compound	symmetry	case	functional	remark	ΔHf [eV per atom]
Ba1 In1 Mg1 Pt2	I-4m2, No. 119	-	SCAN	doubtful: it includes the strain energy of another functional's geometry	-0.9
Hf2 S5 Te3 Zr2	Pm, No. 6	sheet, 1 layer	SCAN+rVV10	doubtful: it includes the strain energy of another functional's geometry	-1.4
Ru5 Si4 W1	P4/mmm, No. 123	-	BEEF-vdW	-	-0.5
Cs4ZnAs2	R-3m	-	r2SCAN	-	-0.6
cubic cadmium peroxide	Pa-3, No. 205	-	WC	-	-0.7
C8 Hf2 Nb3 Ta3	C2/m, No. 12	-	PBEsol	-	-0.8
Hf1 Mo1 O5	C2/c, No. 15	-	PBEsol	doubtful: it relaxed to a cell whose proportions differ from the given one's by over 8%	-2.6
O8 Si1 Ti3	P3m1, No. 156	-	LAK	doubtful: it includes the strain energy of another functional's geometry	-3.2
CsFeI2Br	C2/m	-	SevenNet-l3i5 (machine-learned potential)	doubtful: it relaxed to a cell whose proportions differ from the given one's by over 8%	-0.9
WMoS4	Pc	sheet, 1 layer	r2SCAN+D3(BJ)	-	-0.9
N2 Sc1 Y1	Pmmm, No. 47	-	SCAN	-	-2.1
Ca1 F5 Pd1	C2/c, No. 15	-	AM05	doubtful: it includes the strain energy of another functional's geometry	-2.4
Cl3 Cs2 F2 Zn1	Amm2, No. 38	-	PBEsol	-	-1.8
As1 Hf1 Mg1 Pt2 Sb1	Fdd2, No. 43	-	LAK	doubtful: it includes the strain energy of another functional's geometry	-0.9
Al2 Co3 Cu2	R3m, No. 160	-	r2SCAN	-	0.1
Y4PtIn3	P4/mmm	-	r2SCAN	-	-0.8
Cu2 Pt3	R-3m, No. 166	-	r2SCAN+SOC	doubtful: it includes the strain energy of another functional's geometry	-0.1
Hg3 Se4 Sn1	I-42m, No. 121	-	HSE06	doubtful: it includes the strain energy of another functional's geometry	-0.2
AuCu2	I4/mmm	-	WC	doubtful: it includes the strain energy of another functional's geometry	0.0
Al2 Ge2 O8 Sr1	P-3, No. 147	-	rev-vdW-DF2	doubtful: it includes the strain energy of another functional's geometry	-2.6
hexagonal InGaO3	-	-	optPBE-vdW	-	-1.9
Pb2 Pd9 Sn1	P-3m1, No. 164	-	AM05	-	-0.3
Cl10 Li2 Pb1 Sn3	P1, No. 1	-	LDA	doubtful: it includes the strain energy of another functional's geometry	-1.4
PbSnPo2	R-3m	-	r2SCAN+SOC	doubtful: it includes the strain energy of another functional's geometry	-0.1
Nb5VNi2	P-4m2	-	SevenNet-0 (machine-learned potential)	-	0.0
Nb1 O10 V3	P1, No. 1	-	r2SCAN	-	-2.6
S3 Sb1 Sc1	C2/m, No. 12	-	HSE06+D3(BJ)	doubtful: it includes the strain energy of another functional's geometry	-1.2
Hf2 Ni4 Si4 Zr1	Immm, No. 71	-	PBEsol	-	-1.0
Mo1 Pt4 Si6 W1	Pm, No. 6	-	MACE-MPA-0 (machine-learned potential)	-	-0.6
AuCu4	I4/mmm	-	PBEsol	-	0.0
Mg3 S5 Se1 Zn3	P1, No. 1	-	HSE06	-	-1.2
Fe1 Ge4 Ni1 Y2	Amm2, No. 38	-	HSE06	doubtful: it includes the strain energy of another functional's geometry	-0.5